## Ga1 In2 La1 O6 in R-3
r2SCAN meta-GGA results
remark: doubtful
mh* (harmonic average over directions): 1.818 mₑ

## Hf1 S2 Te2 W1 in P3m1
DFT-LDA results
formation energy per atom: -0.75 eV atom⁻¹

## Mg2 O3 Zn1 in I4/mmm, ε_[001] = +0.8%, uniaxial
rigid-ion Morse (force field) results
E_strain: 0.440 meV/atom
σ (uniaxial, tension positive): 1.847 GPa

## Al1 Br2 I1 in P-1
r2SCAN+D3(BJ) results
a-axis length: 7.317 Å
unit-cell edge length b: 7.418 Å
unit-cell parameter c: 7.557 Å
theoretical density: 3.456 g/cm³
mean nearest-neighbor separation: 2.347 Å
shortest I nearest-neighbour distance: 2.474 Å

## ordered PbGeP0.5As1.5 in C2
PET-OMAD-S (machine-learned potential) results
formation energy per atom: 0.12 eV atom⁻¹

## Bi1 In2 Ni2 Sb1 in P-4m2
r2SCAN meta-GGA results
theoretical density: 8.980 g/cm³
mean nearest-neighbor separation: 2.713 Å
Sb–neighbour distance averaged over the 4 closest atoms: 2.676 Å
Bi–neighbour distance averaged over the 4 closest atoms: 2.786 Å

## Nb4InAlC2 in P-6m2
HSE06 hybrid DFT results
mean density of states in a window of roughly ±0.2 eV centred on EF: 0.355 states/eV per atom

## ordered TaZr0.5Ti0.5N2 in P3m1
vdW-DF3-opt2 results
cell volume per atom: 10.6 Å³/atom

## Ca1 Ga1 Ge1 Rh3 in P-6m2
PET-OMAD-S (machine-learned potential) results
K0: 139 GPa

## SbSF in Pnma
SCAN+rVV10 results
cell volume per atom: 18.4 Å³/atom

## Al1 Ca3 Cd2 in P4/mmm
DFT (PBEsol) results
cell volume per atom: 26.1 Å³/atom

## Mo4 Nb3 in R-3m
PET-OMAD-S (machine-learned potential) results
cell volume per atom: 16.2 Å³/atom

## ScAu2Zn in Fm-3m
TM results
mean density of states in a window of roughly ±0.2 eV centred on EF: 0.477 states/eV per atom
mean Fermi speed: 7.353 10⁵ m/s

## ordered Mg0.2Cd0.2Zn0.6O in R3m
DFT (PBEsol) results
remark: doubtful
mean phonon thermal conductivity κph at a temperature of 300 K: 13.59 W/m-K
κph ∥ c at 300 K: 5.500 W/m-K

## F6 K1 Li1 Zr1 in P312
HSE06 hybrid DFT results
remark: without LO-TO splitting
highest-frequency Γ mode without LO–TO splitting: 581 1/cm

## Nb1 S4 W1 in P-6m2
HSE06+D3(BJ) results
lowest optical phonon frequency at Γ (imaginary shown as negative): 33.00 1/cm